First-principles data

Ga4As3N (space group P-43m, no. 215) by DFT-r2SCAN → electronic DOS in a window of about ±0.4 eV centered on the Fermi energy 0.144 states/eV per atom, excess enthalpy over a mechanical mixture of F-43m GaAs and F-43m GaN 217.7 meV per atom
Ag8SF6 (space group R-3, no. 148) by DFT-PBEsol (remark: without LO-TO splitting) → highest Γ-point phonon frequency 368 cm-1
D022 niobium trialuminide (space group I4/mmm, no. 139), -0.8% biaxial strain in the (110) plane by MACE-MPA-0 (machine-learned potential) → mean atomic volume 15 A^3/atom
ordered ZrPtGe0.5Si0.5 (space group R3m, no. 160) by DFT-PBEsol → Debye temperature derived from elastic moduli 325.1 K